DFT results

Mg₃Pt₂Au (No. 123) (under biaxial strain of -0.75% in the (110) plane) was studied in DFT-r2SCAN, where its wavenumber of the lowest-lying optical phonon at the Brillouin zone centre (negative if imaginary) equals 60.45 cm^-1.
Within DFT-r2SCAN, RhAlF₆ (No. 148) is found to have a cell volume per atom of 11.1 Å3/atom.
Within LDA (VWN), ordered CoGa₀.₅Al₀.₅ (No. 225) is found to have an electronic density of states near the Fermi level (within about 0.2 eV) of 0.603 states/eV per atom and a Fermi-surface average of vF of 2.832 10⁵ m/s.
Within PET-OMat-S (machine-learned potential), Mo3WC4 (Cm) is found to have a transverse acoustic velocity vT in polycrystalline form of 3.222 km s⁻¹ and an elastic Debye temperature θD of 474.9 K.
CrSnO₄ (No. 198) (at the lattice parameters of WSnO₄) was studied in CHGNet 0.3.0 (machine-learned potential), where its wavenumber of the lowest-lying optical phonon at the Brillouin zone centre (negative if imaginary) equals -37.35 cm^-1.
CaNi₄O₈ (No. 166) (-1.5% [0001] uniaxial strain, lateral dimensions fixed) was studied in DFT-HSE06, where its calculated band-gap energy equals 1.60 eV.
Within DFT-HSE06, Sc₃Cu₃SiGe₂ (No. 189) is found to have a calculated band-gap energy of 0.00 eV.
SnGe₂Sb₂Te₆ (No. 160) (under 2 GPa) was studied in r2SCAN+rVV10 (remark: without LO-TO splitting), where its highest optical phonon frequency at Γ equals 190 cm^-1.
BaCuZn₂ (No. 160) was studied in PET-OMAD-S (machine-learned potential), where its wavenumber of the lowest-lying optical phonon at the Brillouin zone centre (negative if imaginary) equals 51.89 cm^-1.
AuAgCl6 (R-3) (-1.5% biaxial strain in the (0001) plane, other dimensions held) was studied in DFT-HSE06, where its wavenumber of the lowest-lying optical phonon at the Brillouin zone centre (negative if imaginary) equals 58.14 cm^-1.
Ti₃Te (No. 63) was studied in MACE-MPA-0 (machine-learned potential), where its bulk modulus K equals 114 GPa.
GeSi₆C (No. 156) was studied in PET-OMat-S (machine-learned potential), where its cell volume per atom equals 18.2 Å3/atom.